At the MACE-MPA-0 (machine-learned potential) level, ScAl3Se4Te2 [C2] shows a volume of 25 Å³ per atom.

According to r2SCAN, orthorhombic Hf₃NiGe₂ [Pnma] has a volume of 18 Å³ per atom.

At the PET-OMAD-S+D3(BJ) (machine-learned potential) level, monoclinic ordered In₀.₆Al₀.₄As₀.₂Sb₀.₈ [C2] shows a volume of 30 Å³ per atom.

At the EAM (force field) level, WPtNi2 [I-4m2] shows a volume of 13 Å³ per atom.

At the PBEsol level, orthorhombic ordered SrTe₀.₅Se₂.₅ [Cmm2] shows a volume of 25 Å³ per atom.

At the SevenNet-l3i5 (machine-learned potential) level, Co2PtPd [P4/nmm] shows a volume of 13 Å³ per atom.

According to PET-OMat-S (machine-learned potential), monoclinic Ti₅CrN₆ [C2/m] (remark: not the ground state) has a volume of 9 Å³ per atom.

According to PBEsol, Y3IrCu2Al3 [P-62m] has a volume of 19 Å³ per atom.